Simulation summary

| Compound | Space group | Functional | Remark | ΔE<sub>f</sub> [eV/atom] | experiment |
|---|---|---|---|---|---|
| Sc<sub>2</sub>S<sub>3</sub> (scandium sulfide) | C2/c, monoclinic | WC | doubtful: it includes the strain energy of another functional's geometry | -1.97 | Sc2S3 (Fddd): formation enthalpy = -1171.5 kJ/mol (298 K) |
| ordered MoGe<sub>0.5</sub>Si<sub>1.5</sub> | C2, monoclinic | DFT-PBEsol | - | -0.41 | - |
| ordered HgS<sub>0.75</sub>Te<sub>0.25</sub> | Pmn2<sub>1</sub>, orthorhombic | PBEsol+D3(BJ) | - | -0.22 | - |
| Li2MgCl2Br2 | Cmmm | PBEsol+D3(BJ) | - | -2.01 | - |
| Sr2AgP | R-3m | DFT (LDA) | - | -0.64 | - |
| CaSnSSe | Pmm2 | DFT (LDA) | - | -1.33 | - |
| ZrTiMo intermetallic | P3m1, trigonal | DFT-r2SCAN | - | 0.02 | - |
| Cu2ZnGeTe4 | I-42m | DFT (LDA) | doubtful: it includes the strain energy of another functional's geometry | -0.12 | - |
| InNbF6 | Fm-3m | DFT-HSE06 | - | -2.95 | - |
| GaAlB2As4 | Amm2 | DFT-HSE06 | - | -0.11 | - |
| Li<sub>2</sub>HgSe<sub>2</sub> (lithium mercury selenide) | I4/mmm, tetragonal | DFT-PBEsol | - | -0.70 | - |
| MnAlSi (manganese aluminum silicide) | Pnma, orthorhombic | SCAN | doubtful: it includes the strain energy of another functional's geometry | -0.32 | - |
| Ta2Mo4C3N3 | P3m1 | MACE-MPA-0 (machine-learned potential) | - | -0.35 | - |
| Ag<sub>2</sub>HgSiTe<sub>4</sub> | I-42m, tetragonal | PET-OMAD-S (machine-learned potential) | - | -0.05 | - |
| ZnRh<sub>3</sub> intermetallic | P-6m2, hexagonal | DFT-PBEsol | - | -0.10 | - |
| Mo2InC | P-6m2 | SCAN | - | 0.12 | - |
| TiRu<sub>5</sub> intermetallic | Cmmm, orthorhombic | MACE-MPA-0 (machine-learned potential) | - | -0.09 | - |
| ZrPtSSe<sub>3</sub> | Pm, monoclinic | DFT-r2SCAN | doubtful: it includes the strain energy of another functional's geometry | -0.96 | - |
| CsRb<sub>2</sub>SbF<sub>6</sub> | R3, rhombohedral | DFT-PBEsol | - | -2.61 | - |
| Cu<sub>2</sub>HgSiSe<sub>2</sub>Te<sub>2</sub> | Fmm2, orthorhombic | DFT-r2SCAN | - | -0.24 | - |
| TaIr<sub>2</sub>In intermetallic | I4/mmm, tetragonal | DFT-r2SCAN | - | -0.46 | - |
| La<sub>2</sub>Rh<sub>2</sub>AlSi (lanthanum rhodium aluminum silicide) | P4mm, tetragonal | TM | - | -0.87 | - |
| Cd<sub>2</sub>PAt | I-42d, tetragonal | DFT-HSE06 | - | -0.48 | - |
| W<sub>2</sub>MoS<sub>5</sub>Te | P3m1, trigonal | rVV10 | - | -0.72 | - |